First-principles data

compound	symmetry	case	theory	remark	γ_surf [J m⁻²]	lab value
B1 TiC	-	(001) surface plane, 4.3 Å film	DFT (PBEsol)	-	2.04	TiC (Fm-3m): mean surface energy = 1.19 J/m² (polycrystal)
Ag	-	(001) surface plane, 6.1 Å film	DFT (PBE)	doubtful: it includes the strain energy of another functional's geometry	0.81	Ag (Fm-3m): mean surface energy = 1.14 J/m² (crystal-vapor)
Al5PAs4	I-4	(100) surface, 17.8 Å film	DFT (PBE)	doubtful: it includes the strain energy of another functional's geometry	1.31	-
Ba3Al3SiGe2	R32	(10-10) surface plane, 8.7 Å film	DFT (PBEsol)	doubtful: it includes the strain energy of another functional's geometry	0.92	-
Mg2ZnSTe2	P3m1	(11-20) surface plane, 4.3 Å film	PET-OMAD-S (machine-learned potential)	-	0.17	-
CuPt-type Ga2AsSb	-	(11-20) surface plane, 4.2 Å film	DFT (PBE)	-	0.36	-
hawleyite (CdS)	-	(110) surface plane, 18.7 Å film	PET-MAD-S 1.6 (machine-learned potential)	-	0.46	-
CdZnSSe	P3m1	(11-20) surface plane, 6.1 Å film	DFT (PBE)	-	0.23	-
low quartz (SiO2)	-	(0001) surface plane, 7.3 Å film	PBE+D4	doubtful: it includes the strain energy of another functional's geometry	2.32	SiO2 (quartz, P3121): mean surface energy = 0.78 J/m² (powder)
wurtzite ZnO	P63mc	(10-10) surface, 14.2 Å film	DFT (PBE)	-	0.85	-
W2GeSi3	Amm2	(010) surface plane, 4.6 Å film	PET-OMat-S (machine-learned potential)	-	1.86	-
FeAsCl	Pmn2_1	(010) surface plane, 22.9 Å film	DFT (PBE)	doubtful: it includes the strain energy of another functional's geometry	1.55	-
Hf2Mo2CN	Cmmm	(100) surface plane, 3.5 Å film	DFT (PBEsol)	-	2.38	-
L12 Ag3In	-	(111) surface plane, 4.8 Å film	PET-OMat-S (machine-learned potential)	-	0.57	-
Co2Pd	P-3m1	(11-20) surface, 3.9 Å film	MEAM (force field)	-	2.05	-
Ni2In3	P-3m1	(0001) surface, 15.9 Å film	DFT-LDA	doubtful: it includes the strain energy of another functional's geometry	1.35	-
scandium vanadium aluminum arsenide ScVAlAs	Pmn2_1	(100) surface plane, 7.5 Å film	BLYP	doubtful: it includes the strain energy of another functional's geometry	0.75	-
GeSiCSn	P3m1	(11-20) surface plane, 5.6 Å film	DFT (PBE)	-	0.91	-
yttrium niobium oxide YNbO4	P2/c	(001) surface plane, 10.5 Å film	WC	doubtful: it includes the strain energy of another functional's geometry	1.00	-
MnCoP	Pnma	(010) surface, 3.4 Å film	DFT (PBEsol)	-	2.47	-
cobalt nickel silicide CoNiSi4	P4/mmm	(101) surface plane, 12.3 Å film	WC	doubtful: it includes the strain energy of another functional's geometry	1.52	-
gadolinium ruthenium palladium silicide GdRuPdSi2	I-4m2	(100) surface plane, 6.1 Å film	r2SCAN meta-GGA	doubtful: it includes the strain energy of another functional's geometry	1.94	-
Al6As5P	P31m	(10-10) surface plane, 12.0 Å film	DFT (PBE)	-	0.65	-
Na3HF2	C2/m	(001) surface, 6.3 Å film	PET-MAD-S 1.6 (machine-learned potential)	-	0.48	-